Relaxed structures from a DFT study of Cu on Ga's site at the P core of the 30° Shockley partial in GaP (F-43m)

They can include metastable forms and reference structures, such as a clean host or a free molecule. Learned potentials proposed many of the starting structures, and made any amorphous part.

The defect in the dipole's cell (CuGa287P288, charge -2), relaxed in r2SCAN:
576
Lattice="20.6184 -18.908 0.9328 19.5518 18.908 -0.8187 0 0 15.4207" pbc="T T T"
P 12.013 9.043 -0.343
Ga 27.62 9.841 -0.276
P 16.531 5.896 -0.175
Ga 25.439 6.677 -0.197
P 18.739 9.033 -0.156
P 25.411 9.032 -0.2
Ga 14.256 9.822 -0.223
P 14.286 12.189 -0.197
P 21.067 2.743 -0.067
Ga 16.586 3.538 -0.111
Ga 23.283 3.532 -0.092
P 23.222 5.889 -0.145
Ga 18.76 6.674 -0.144
Ga 20.966 9.818 -0.15
P 20.971 12.174 -0.116
Ga 16.53 12.971 -0.125
Ga 23.192 12.97 -0.141
P 23.219 15.318 -0.072
Ga 14.618 0.394 0.044
Ga 21.174 0.384 0.044
P 16.595 15.331 -0.041
Ga 18.842 16.134 -0.015
P 12.475 -0.441 0.131
Ga 25.825 -2.746 0.229
Ga 12.476 -2.802 0.271
P 28.167 -6.67 0.388
Ga 10.312 -6.044 0.445
P 30.426 -3.448 0.388
Ga 30.407 -5.836 0.481
P 10.337 -3.74 0.457
P 8.068 -6.732 0.574
Ga 5.862 -2.73 0.684
Ga 32.695 -2.702 0.828
P 5.967 -0.404 0.903
Ga 3.828 0.387 0.924
P 39.648 -0.407 1.063
Ga 37.449 0.393 1.121
P 32.87 -0.355 1.231
P 4.089 2.752 1.168
Ga 6.384 3.488 1.308
P 6.39 5.883 1.329
Ga 33.166 3.603 1.442
P 33.201 5.952 1.476
Ga 8.634 6.655 1.508
P 9.142 -0.54 1.627
P 10.972 2.685 1.639
P 30.953 2.886 1.608
Ga 28.759 6.734 1.609
P 28.742 9.078 1.63
Ga 10.891 9.859 1.559
Ga 13.183 3.521 1.732
P 13.158 5.89 1.659
P 26.559 5.903 1.722
Ga 15.392 6.675 1.738
P 15.385 9.039 1.717
Ga 24.302 9.824 1.736
P 17.719 2.747 1.84
P 24.404 2.748 1.838
Ga 19.941 3.53 1.849
Ga 26.614 3.542 1.774
P 19.882 5.889 1.792
Ga 22.106 6.675 1.783
P 22.081 9.032 1.773
Ga 17.62 9.822 1.769
P 17.639 12.183 1.805
P 24.3 12.175 1.766
Ga 19.872 12.974 1.822
P 28.885 -0.39 1.88
Ga 24.531 0.389 1.935
P 19.926 15.332 1.904
Ga 22.16 16.141 1.886
P 15.644 -0.398 2.03
P 22.32 -0.403 1.972
Ga 11.251 0.332 1.972
Ga 17.851 0.391 1.99
P 18.017 -16.144 2.123
Ga 20.247 -15.353 2.095
P 20.231 -3.545 2.106
Ga 15.766 -2.756 2.131
Ga 22.454 -2.761 2.109
P 20.303 -12.987 2.168
Ga 15.866 -12.183 2.222
Ga 22.54 -12.208 2.183
P 15.868 -9.827 2.244
P 22.553 -9.84 2.205
Ga 24.79 -9.057 2.25
Ga 18.09 -9.046 2.204
P 18.066 -6.687 2.186
P 24.778 -6.69 2.221
Ga 20.289 -5.904 2.172
P 13.564 -3.558 2.218
P 26.972 -3.535 2.197
Ga 29.204 -2.709 2.238
Ga 30.941 0.627 2.239
Ga 13.605 -5.914 2.26
Ga 27.014 -5.898 2.29
Ga 9.173 -2.808 2.285
P 29.279 -9.864 2.392
Ga 11.417 -9.067 2.37
P 11.4 -6.722 2.394
P 31.533 -6.665 2.443
Ga 6.958 -5.918 2.512
P 6.967 -3.584 2.564
Cu 7.263 0.384 2.629
Ga 33.786 -5.91 2.653
P 33.841 -3.547 2.736
Ga 36.109 -2.777 2.828
P 2.754 -0.406 2.862
Ga 0.564 0.395 2.918
P 36.34 -0.417 3.03
Ga 34.149 0.363 3.128
P 7.51 2.617 3.183
P 34.251 2.754 3.327
Ga 32.098 6.723 3.424
Ga 9.703 3.441 3.466
Ga 29.886 3.696 3.547
P 9.781 5.843 3.46
P 29.858 6.019 3.537
P 12.018 9.05 3.513
Ga 12.005 6.668 3.56
Ga 14.257 9.831 3.633
Ga 27.632 9.846 3.575
P 14.34 2.743 3.701
P 27.726 2.759 3.695
Ga 16.574 3.526 3.747
P 16.524 5.888 3.681
P 23.228 5.892 3.708
Ga 18.755 6.672 3.712
Ga 25.446 6.687 3.655
P 18.74 9.032 3.699
P 25.417 9.042 3.652
Ga 20.969 9.822 3.704
P 14.28 12.199 3.661
P 20.983 12.181 3.737
Ga 16.524 12.974 3.734
Ga 23.209 12.984 3.708
Ga 27.801 0.376 3.823
P 21.072 2.745 3.785
Ga 23.286 3.533 3.76
P 16.58 15.334 3.824
P 23.269 15.338 3.782
Ga 18.823 16.133 3.842
P 18.999 -0.402 3.909
P 25.604 -0.403 3.902
Ga 14.451 0.391 3.925
Ga 21.204 0.387 3.89
P 21.345 -16.142 4.015
Ga 23.6 -15.364 4.029
Ga 19.108 -2.76 4.024
P 12.218 -0.416 4.027
Ga 16.91 -15.352 4.067
P 16.965 -12.985 4.134
P 23.652 -12.991 4.11
Ga 19.191 -12.2 4.102
P 19.201 -9.835 4.128
Ga 21.432 -9.054 4.128
P 21.411 -6.69 4.109
Ga 16.95 -5.906 4.115
Ga 23.643 -5.909 4.133
P 16.897 -3.548 4.054
P 23.586 -3.549 4.059
Ga 12.422 -2.765 4.133
Ga 25.815 -2.754 4.091
Ga 25.899 -12.209 4.174
P 25.917 -9.834 4.191
Ga 14.758 -9.049 4.183
P 14.736 -6.696 4.172
P 28.172 -6.665 4.243
P 30.441 -3.442 4.238
P 12.546 -9.843 4.265
Ga 28.161 -9.047 4.294
Ga 10.252 -5.88 4.306
Ga 30.413 -5.832 4.333
P 10.205 -3.498 4.305
P 8.058 -6.713 4.421
Ga 5.938 -2.707 4.544
P 6.227 -0.373 4.557
Ga 32.733 -2.732 4.67
Ga 31.01 0.623 4.721
Ga 4.012 0.371 4.754
P 39.586 -0.407 4.931
Ga 37.39 0.396 5.003
P 4.113 2.754 5.009
Ga 6.39 3.529 5.027
P 33.06 -0.411 5.076
P 6.396 5.904 5.178
Ga 33.188 3.608 5.278
P 33.209 5.956 5.332
Ga 8.642 6.661 5.343
P 30.99 2.87 5.424
Ga 10.892 9.863 5.413
P 10.93 2.677 5.494
P 13.146 5.874 5.516
Ga 28.754 6.741 5.488
P 28.741 9.082 5.491
Ga 13.171 3.499 5.596
Ga 26.605 3.546 5.611
P 19.884 5.888 5.645
P 26.555 5.906 5.577
Ga 15.384 6.666 5.593
Ga 22.107 6.672 5.635
P 15.381 9.033 5.57
P 22.079 9.029 5.627
Ga 17.618 9.817 5.623
Ga 24.3 9.815 5.591
P 24.291 12.166 5.625
P 29.064 -0.34 5.725
P 17.724 2.747 5.691
P 24.397 2.748 5.694
Ga 19.945 3.53 5.701
P 17.64 12.179 5.656
Ga 19.874 12.973 5.671
P 19.929 15.332 5.748
Ga 22.161 16.144 5.717
P 15.664 -0.405 5.824
P 22.298 -0.406 5.842
Ga 17.866 0.39 5.809
Ga 24.5 0.388 5.815
Ga 20.236 -15.35 5.948
P 18.003 -16.142 5.982
P 20.298 -12.985 6.023
Ga 22.535 -12.2 6.032
P 18.065 -6.686 6.046
Ga 20.288 -5.906 6.03
P 13.57 -3.566 6.037
P 20.228 -3.546 5.967
P 26.994 -3.517 6.05
Ga 15.77 -2.762 5.969
Ga 22.45 -2.763 5.968
Ga 11.151 0.368 6.03
Ga 15.872 -12.181 6.076
P 15.87 -9.825 6.103
P 22.554 -9.833 6.06
Ga 18.091 -9.045 6.061
Ga 24.792 -9.049 6.105
P 24.785 -6.682 6.076
Ga 13.611 -5.921 6.099
Ga 27.024 -5.885 6.143
Ga 29.234 -2.677 6.087
P 29.282 -9.86 6.247
Ga 11.417 -9.071 6.19
P 11.402 -6.725 6.181
P 31.531 -6.662 6.301
Ga 6.953 -5.955 6.374
P 6.945 -3.617 6.447
Ga 9.152 -2.876 6.363
Ga 33.782 -5.907 6.518
P 33.828 -3.543 6.616
P 2.767 -0.396 6.645
Ga 7.033 0.379 6.635
Ga 36.092 -2.765 6.695
Ga 0.572 0.399 6.728
P 36.272 -0.402 6.927
P 7.454 2.721 7.018
P 9.135 -0.588 7.054
Ga 34.063 0.419 7.05
P 34.239 2.784 7.193
Ga 9.737 3.446 7.341
P 9.762 5.841 7.316
Ga 32.09 6.728 7.276
Ga 29.895 3.594 7.381
P 29.873 5.951 7.383
Ga 12 6.66 7.415
P 12.013 9.043 7.367
Ga 27.622 9.835 7.433
P 27.709 2.774 7.54
P 16.53 5.895 7.535
Ga 25.439 6.675 7.513
P 25.411 9.03 7.509
Ga 14.256 9.822 7.487
P 14.286 12.19 7.513
Ga 27.876 0.42 7.617
P 14.367 2.741 7.553
P 21.067 2.742 7.642
Ga 16.588 3.537 7.599
Ga 23.283 3.531 7.617
P 23.221 5.889 7.565
Ga 18.761 6.675 7.566
P 18.739 9.034 7.554
Ga 20.967 9.819 7.56
P 20.971 12.177 7.594
Ga 16.529 12.971 7.585
Ga 23.194 12.966 7.565
P 23.215 15.321 7.637
P 25.662 -0.392 7.728
P 16.594 15.331 7.67
Ga 18.839 16.134 7.693
P 12.46 -0.442 7.839
P 18.961 -0.4 7.771
Ga 14.613 0.394 7.758
Ga 21.174 0.384 7.753
P 21.349 -16.14 7.86
Ga 23.601 -15.354 7.858
Ga 16.909 -15.348 7.929
P 16.881 -3.544 7.91
P 23.595 -3.543 7.912
Ga 19.096 -2.758 7.881
Ga 25.825 -2.746 7.939
P 16.965 -12.983 7.991
P 23.65 -12.986 7.958
Ga 19.191 -12.199 7.959
Ga 25.896 -12.21 8.023
P 19.204 -9.835 7.984
P 25.916 -9.836 8.047
Ga 21.434 -9.052 7.984
Ga 14.748 -9.048 8.039
P 14.722 -6.691 8.029
P 21.416 -6.689 7.964
Ga 16.94 -5.903 7.971
Ga 23.648 -5.905 7.988
Ga 12.486 -2.806 7.982
P 12.526 -9.824 8.118
Ga 28.16 -9.05 8.148
P 28.168 -6.668 8.1
P 30.425 -3.447 8.099
Ga 10.314 -6.053 8.155
Ga 30.407 -5.835 8.191
P 10.341 -3.741 8.156
P 8.069 -6.737 8.277
Ga 5.871 -2.783 8.394
Ga 32.695 -2.701 8.538
P 5.912 -0.411 8.54
Ga 3.762 0.412 8.638
P 39.643 -0.406 8.773
Ga 37.444 0.394 8.832
P 32.869 -0.355 8.941
P 4.063 2.767 8.871
Ga 6.341 3.528 8.932
P 6.384 5.899 9.037
Ga 33.166 3.602 9.151
P 33.201 5.952 9.186
Ga 8.638 6.653 9.21
P 9.205 -0.601 9.318
P 10.98 2.694 9.336
P 30.953 2.886 9.318
Ga 28.759 6.731 9.319
P 28.744 9.075 9.339
Ga 10.891 9.856 9.269
Ga 13.203 3.523 9.443
P 13.157 5.889 9.368
P 26.559 5.902 9.432
Ga 15.394 6.674 9.448
P 15.384 9.038 9.428
Ga 24.302 9.816 9.446
P 17.72 2.746 9.55
P 24.404 2.747 9.548
Ga 26.614 3.541 9.484
P 19.882 5.888 9.502
Ga 22.106 6.673 9.493
P 22.08 9.03 9.483
Ga 17.62 9.821 9.48
P 17.638 12.182 9.515
P 24.296 12.17 9.475
Ga 19.871 12.971 9.533
P 28.885 -0.39 9.59
Ga 24.532 0.389 9.645
Ga 19.943 3.53 9.559
P 19.921 15.331 9.614
Ga 22.153 16.132 9.595
P 15.645 -0.4 9.739
P 22.32 -0.404 9.681
Ga 11.297 0.368 9.699
Ga 17.853 0.39 9.698
P 18.015 -16.143 9.834
Ga 20.244 -15.35 9.801
P 20.231 -3.545 9.816
Ga 15.771 -2.759 9.84
Ga 22.454 -2.761 9.819
P 20.3 -12.986 9.878
Ga 15.867 -12.184 9.932
Ga 22.536 -12.205 9.889
P 22.552 -9.838 9.917
Ga 18.09 -9.047 9.913
P 18.066 -6.687 9.896
P 24.777 -6.689 9.933
Ga 20.29 -5.905 9.882
P 13.569 -3.562 9.927
P 26.971 -3.535 9.909
Ga 29.204 -2.709 9.949
Ga 30.94 0.627 9.95
P 15.869 -9.828 9.954
Ga 24.788 -9.054 9.962
Ga 13.61 -5.92 9.97
Ga 27.014 -5.897 10.001
Ga 9.189 -2.888 10.012
P 29.278 -9.867 10.104
Ga 11.419 -9.073 10.078
P 11.404 -6.726 10.103
P 31.532 -6.667 10.154
Ga 6.961 -5.955 10.22
P 6.974 -3.609 10.271
Ga 33.785 -5.912 10.363
P 33.839 -3.549 10.447
Ga 7.205 0.382 10.351
Ga 36.106 -2.777 10.538
P 2.734 -0.409 10.576
Ga 0.541 0.398 10.632
P 36.336 -0.418 10.74
Ga 34.146 0.363 10.839
P 7.497 2.705 10.861
P 34.25 2.755 11.038
Ga 32.098 6.721 11.134
Ga 9.776 3.432 11.198
P 9.771 5.83 11.172
P 29.858 6.019 11.248
P 12.013 9.041 11.224
Ga 29.886 3.696 11.257
Ga 12.006 6.657 11.273
Ga 14.254 9.825 11.344
Ga 27.634 9.839 11.285
P 14.346 2.74 11.414
P 27.726 2.759 11.406
P 16.525 5.888 11.392
P 23.228 5.891 11.418
Ga 18.757 6.672 11.423
Ga 25.446 6.685 11.365
P 18.74 9.032 11.409
P 25.417 9.04 11.363
Ga 20.969 9.821 11.416
P 14.277 12.194 11.371
P 20.982 12.181 11.448
Ga 16.521 12.971 11.445
Ga 23.21 12.974 11.423
Ga 27.8 0.376 11.534
P 21.072 2.744 11.495
Ga 16.579 3.526 11.459
Ga 23.286 3.533 11.47
P 16.576 15.332 11.534
P 23.261 15.333 11.492
P 19.002 -0.402 11.617
P 25.603 -0.403 11.612
Ga 14.463 0.387 11.638
Ga 21.206 0.387 11.599
Ga 18.818 16.131 11.555
P 21.338 -16.141 11.726
Ga 23.586 -15.353 11.742
Ga 19.11 -2.76 11.735
P 12.226 -0.418 11.745
Ga 16.909 -15.351 11.778
P 16.964 -12.985 11.845
P 23.645 -12.986 11.823
Ga 19.19 -12.2 11.814
P 19.2 -9.835 11.84
Ga 21.43 -9.053 11.84
P 21.41 -6.69 11.82
Ga 16.951 -5.907 11.825
Ga 23.642 -5.908 11.845
P 16.899 -3.549 11.764
P 23.585 -3.548 11.771
Ga 12.433 -2.771 11.843
Ga 25.815 -2.754 11.802
Ga 25.891 -12.211 11.89
P 25.916 -9.837 11.903
Ga 14.759 -9.051 11.893
P 14.737 -6.698 11.882
P 30.44 -3.444 11.949
P 12.547 -9.845 11.975
Ga 28.16 -9.051 12.006
P 28.171 -6.668 11.954
Ga 10.26 -5.897 12.02
Ga 30.412 -5.834 12.044
P 10.219 -3.513 12.031
P 8.062 -6.72 12.135
Ga 5.945 -2.786 12.253
Ga 32.732 -2.733 12.381
P 6.195 -0.426 12.352
Ga 31.009 0.623 12.432
Ga 3.952 0.383 12.471
P 39.576 -0.409 12.644
Ga 37.382 0.397 12.713
P 4.098 2.751 12.722
P 33.059 -0.412 12.787
Ga 6.363 3.512 12.806
P 6.396 5.889 12.885
Ga 33.188 3.608 12.989
P 33.209 5.956 13.043
P 30.989 2.87 13.135
Ga 8.644 6.651 13.067
Ga 10.891 9.858 13.125
P 10.939 2.667 13.222
P 13.146 5.873 13.23
Ga 28.754 6.741 13.2
P 28.741 9.082 13.205
Ga 13.18 3.499 13.31
Ga 26.605 3.546 13.322
P 26.554 5.906 13.288
Ga 15.385 6.665 13.304
Ga 22.108 6.672 13.346
P 15.38 9.032 13.281
P 22.079 9.028 13.339
Ga 17.618 9.816 13.334
Ga 24.3 9.814 13.302
P 24.292 12.165 13.338
P 29.063 -0.34 13.436
P 17.725 2.747 13.402
P 24.397 2.748 13.405
Ga 19.946 3.53 13.412
P 19.884 5.888 13.356
P 17.639 12.177 13.366
Ga 19.873 12.971 13.384
Ga 22.159 16.139 13.44
P 15.673 -0.405 13.534
Ga 17.871 0.39 13.518
Ga 24.5 0.389 13.526
P 19.927 15.329 13.457
P 22.297 -0.405 13.553
P 18.002 -16.142 13.693
Ga 20.235 -15.349 13.666
P 20.296 -12.984 13.735
Ga 20.288 -5.905 13.742
P 20.227 -3.546 13.678
Ga 15.772 -2.763 13.679
Ga 22.449 -2.762 13.679
Ga 15.872 -12.18 13.788
Ga 22.533 -12.2 13.751
P 15.869 -9.824 13.815
P 22.553 -9.834 13.772
Ga 24.791 -9.051 13.819
Ga 18.091 -9.045 13.773
P 18.064 -6.686 13.758
P 24.785 -6.683 13.787
Ga 13.613 -5.922 13.809
P 13.572 -3.567 13.751
P 26.994 -3.517 13.76
Ga 29.233 -2.677 13.798
Ga 11.149 0.347 13.754
Ga 11.418 -9.074 13.901
P 11.406 -6.731 13.896
Ga 27.024 -5.886 13.854
P 29.28 -9.869 13.958
P 31.53 -6.666 14.011
Ga 6.955 -5.959 14.089
Ga 9.157 -2.872 14.085
Ga 33.781 -5.909 14.229
P 6.951 -3.624 14.171
P 33.827 -3.545 14.326
Ga 36.092 -2.766 14.406
P 2.763 -0.404 14.365
Ga 0.571 0.398 14.435
Ga 7.06 0.375 14.441
P 36.271 -0.403 14.639
P 9.161 -0.598 14.775
Ga 34.062 0.418 14.761
P 7.459 2.716 14.754
P 34.238 2.784 14.904
P 9.762 5.837 15.033
Ga 32.089 6.729 14.988
Ga 9.744 3.44 15.076
Ga 29.894 3.594 15.092
P 29.873 5.952 15.095
Ga 11.998 6.66 15.13
Ga 27.876 0.421 15.328
P 14.366 2.742 15.268
P 27.709 2.774 15.251
P 25.662 -0.392 15.439
P 18.961 -0.4 15.482
P 21.352 -16.142 15.573
Ga 23.606 -15.363 15.603
Ga 16.908 -15.347 15.641
P 16.88 -3.543 15.623
P 23.595 -3.543 15.623
Ga 19.095 -2.757 15.592
P 16.964 -12.983 15.703
P 23.652 -12.992 15.67
Ga 19.191 -12.199 15.672
Ga 25.901 -12.222 15.748
P 19.204 -9.835 15.695
Ga 21.434 -9.052 15.697
P 14.721 -6.689 15.741
P 21.416 -6.689 15.674
Ga 16.938 -5.902 15.683
Ga 23.647 -5.905 15.698
P 12.526 -9.824 15.831
P 25.918 -9.844 15.755
Ga 14.747 -9.046 15.75
Ga 28.159 -9.053 15.86
